Computed values

Formula	Symmetry	Case	Theory	Remark	Result	experimental value
AgLaSn	P4/nmm	-	DFT (r2SCAN)	-	average DOS within approximately ±0.2 eV of the Fermi level 0.287 states/eV per atom; direction-averaged Drude plasma frequency 2.156 eV; ab-plane unscreened plasma frequency 2.436 eV; bare c-axis plasma frequency ω_p,c 1.439 eV; product of resistivity and electron mean free path, averaged over directions 48.30 10⁻¹⁶ Ω m²; in-plane ρλ product 41.54 10⁻¹⁶ Ω m²	-
VCuNi	P-6m2	on the lattice of VPtNi	r²SCAN+rVV10	doubtful	net magnetization 0.09 μB/atom	-
rhombohedral cesium hexafluoroaurate	R-3, rhombohedral	-3% equibiaxial strain in (10-10)	hybrid DFT (HSE06)	-	calculated smallest direct gap 4.502 eV	-
rhombohedral NaClF2	R-3m, rhombohedral	-	hybrid DFT (HSE06)	-	calculated band gap 4.20 eV	-
Sc2Ti2O7	C2/m	-	DFT (r2SCAN)	-	minimum optical phonon frequency ω_min at the Γ point (imaginary modes negative) 103.2 cm⁻¹	-
tetragonal TaMn2	I4/mmm, tetragonal	-	DFT (PBEsol)	-	average DOS within approximately ±0.2 eV of the Fermi level 1.490 states/eV per atom; average Fermi velocity 2.428 10⁵ m/s	-
monoclinic Ag2CdSiSeTe3	Cm, monoclinic	-1.2% equibiaxial strain in (100)	PET-OMat-S (machine-learned potential)	-	total energy per atom referenced to zero strain 1.886 meV atom⁻¹; mean biaxial stress (tension positive) -0.818 GPa	-
monoclinic ordered In0.5Ga0.25Al0.25Te	C2, monoclinic	-	hybrid DFT (HSE06)	-	E_f -0.36 eV per atom	-
monoclinic Be2Si2Bi3Sb	C2, monoclinic	-	DFT (r2SCAN)	doubtful	static k value 16.0	-
tetragonal Ti3Rh2Ag	P4/mmm, tetragonal	-	DFT (r2SCAN)	-	degree of spin polarisation around E_F 4.88 %; maximum atom-resolved spin moment 0.852 μ_B; direction-averaged Drude plasma frequency 3.972 eV; ab-plane unscreened plasma frequency 4.335 eV; bare c-axis plasma frequency ω_p,c 3.123 eV; product of resistivity and electron mean free path, averaged over directions 11.96 10⁻¹⁶ Ω m²	-
YSi2TaS8	I-4m2	-	DFT (PBEsol)	-	V/N 20.9 A^3/atom	-
CdSe	P42/mnm	+1.2% shear strain between [110] and [001]	HSE12	-	calculated band gap 1.95 eV	unstrained CdSe (phase not stated): band gap 1.7 eV (bulk macrocrystals)